DFT results

bare monoclinic HfO2(001), Cl atom (in Cl3Ti; bonded to Ti, and to Hf of the surface) of reacted TiCl4 (split into Cl3Ti (on Hf and O) and Cl (on Hf)), coverage 0.95 per nm² by r2SCAN ΔSCF on r2SCAN+rVV10 geometries (remark: not checked against measurements; the surface is metastable, as it has a lower form; other products may be lower) → Cl 2p3/2 core-electron binding energy shift (ΔCEBE) relative to Cl bound to Ti in an isolated TiCl4 molecule -1.47 eV, initial-state contribution to the chlorine 2p3/2 chemical shift from chlorine bonded to titanium in TiCl4 vapour -0.32 eV, final-state relaxation contribution to the Cl 2p3/2 chemical shift from chlorine bonded to titanium in the free TiCl4 molecule -1.15 eV
amorphous SiO2 with 4.1 F atoms/nm², Cl atom (bonded to Hf; one of 4 alike) of intact adsorbed HfCl4, adsorbate coverage of 0.69 per nm² by PBEsol ΔSCF on r2SCAN+rVV10 geometries (remark: not checked against measurements; one small patch, and a learned potential made the glass; the surface is metastable, as it has a lower form) → Cl 2p3/2 core-electron binding energy shift (ΔCEBE) relative to Cl bound to Hf in an isolated HfCl4 molecule -0.77 eV
Ru(0001) with one hcp-bound O atom per four top-layer Ru atoms (2×2 periodicity), Cl atom (bonded to 3 Ru of the surface) of reacted SiHCl3 (split into Cl2Si (on O and Ru), H (on Ru) and Cl (on Ru)), adsorbate coverage of 0.99 per nm² by RPBE ΔSCF on r2SCAN+rVV10 geometries (remark: not checked against measurements; other products may be lower) → Cl 2p3/2 BE shift (after adding the work function of the surface without adsorbates, reference: Cl attached to Si in SiHCl3 vapor) -2.77 eV
amorphous Al2O3 with 7.2 OH per nm², Cl atom (bonded to Si; accepting 2 H bonds from O) of intact adsorbed SiH3Cl, coverage 0.90 per nm² by r2SCAN ΔSCF on r2SCAN+rVV10 geometries (remark: not checked against measurements; one small patch, and a learned potential made the glass; the surface is metastable, as it has a lower form; a bond of the surface opens) → Cl 2p3/2 core-electron binding energy shift (ΔCEBE) relative to Cl bound to Si in an isolated SiH3Cl molecule -2.84 eV, initial-state contribution to the chlorine 2p3/2 chemical shift from chlorine bonded to silicon in SiH3Cl vapour -1.45 eV, final-state relaxation contribution to the Cl 2p3/2 chemical shift from chlorine bonded to silicon in the free SiH3Cl molecule -1.39 eV
clean NiSi(010) (Pnma setting, b the shortest axis), Cl atom (bonded to Al, and to Ni of the surface) of intact adsorbed AlCl3, adsorbate coverage of 0.89 per nm² by RPBE ΔSCF on r2SCAN+rVV10 geometries (remark: not checked against measurements; the thin slab distorts; the surface is metastable, as it has a lower form) → Cl 2p3/2 BE shift (after adding the work function of the surface without adsorbates, reference: Cl attached to Al in AlCl3 vapor) -2.81 eV
adsorbate-free Rh(111), Cl atom (in Cl3Ti; bonded to Ti, and to Rh of the surface; one of 2 alike) of the adsorbed product of the step TiCl4 → TiCl3* + Cl*, adsorbate coverage of 1.01 per nm² by PBEsol ΔSCF on r2SCAN+rVV10 geometries (remark: not checked against measurements; the product may have lower forms) → Cl 2p3/2 BE shift (after adding the work function of the surface without adsorbates, reference: Cl attached to Ti in TiCl4 vapor) -2.14 eV
bare Mo(110), Cl atom (in Cl3MoO; bonded to Mo, and to 3 Mo of the surface) of the adsorbed product of the step MoOCl4 → MoOCl3* + Cl*, coverage 0.89 per nm² by RPBE ΔSCF on r2SCAN+rVV10 geometries (remark: not checked against measurements; the product may have lower forms) → Cl 2p3/2 BE shift (after adding the work function of the surface without adsorbates, reference: Cl attached to Mo in MoOCl4 vapor) -1.69 eV
bare (110) face of RuAl, Cl atom (bonded to Al and 2 Ru of the surface) of adsorbed atomic Cl, adsorbate coverage of 1.00 per nm² by PBEsol ΔSCF on r2SCAN+rVV10 geometries (remark: not checked against measurements) → Cl 2p3/2 BE shift (after adding the work function of the surface without adsorbates, reference: Cl attached to H in HCl vapor) -3.64 eV
H/Si(100)-(2×1) (1 ML, one H per dimer atom), Cl atom (bonded to Si of the surface) of the adsorbed product of the step Si-H* + MoCl5 → Si-Cl* + MoHCl4, adsorbate coverage of 0.85 per nm² by r2SCAN ΔSCF on r2SCAN+rVV10 geometries (remark: not checked against measurements; the product may have lower forms) → Cl 2p3/2 core-electron binding energy shift (ΔCEBE) relative to Cl bound to H in an isolated HCl molecule -3.57 eV, initial-state contribution to the chlorine 2p3/2 chemical shift from chlorine bonded to hydrogen in HCl vapour -0.42 eV, final-state relaxation contribution to the Cl 2p3/2 chemical shift from chlorine bonded to hydrogen in the free HCl molecule -3.15 eV
4H-SiC(0001) with a monolayer of OH (one on each top Si site), Cl atom (bonded to Al; accepting an H bond from O; one of 3 alike) of intact adsorbed AlCl3, adsorbate coverage of 1.02 per nm² by PBEsol ΔSCF on r2SCAN+rVV10 geometries (remark: not checked against measurements; an idealized termination) → Cl 2p3/2 core-electron binding energy shift (ΔCEBE) relative to Cl bound to Al in an isolated AlCl3 molecule -3.55 eV
AlN(0001) with a 3:4 ratio of adsorbed F to top-layer Al, Cl atom (in AlCl2; bonded to Al) of reacted AlCl3 (split into AlCl2 (on Al and F) and Cl (on Al)), adsorbate coverage of 1.00 per nm² by PBEsol ΔSCF on r2SCAN+rVV10 geometries (remark: not checked against measurements; the slab has an unscreened polarization field; other products may be lower) → Cl 2p3/2 core-electron binding energy shift (ΔCEBE) relative to Cl bound to Al in an isolated AlCl3 molecule -0.81 eV
adsorbate-free Ir(111), Cl atom (bonded to 3 Ir of the surface; one of 2 alike) of the adsorbed product of the step SiH2Cl* → SiH2* + Cl* (earlier: SiH2Cl2 dissociates at its bond to Cl), adsorbate coverage of 0.98 per nm² by PBEsol ΔSCF on r2SCAN+rVV10 geometries (remark: not checked against measurements; one H had left the Si atom beforehand, which the equation doesn't show; the product may have lower forms) → Cl 2p3/2 BE shift (after adding the work function of the surface without adsorbates, reference: Cl attached to Si in SiH2Cl2 vapor) -2.03 eV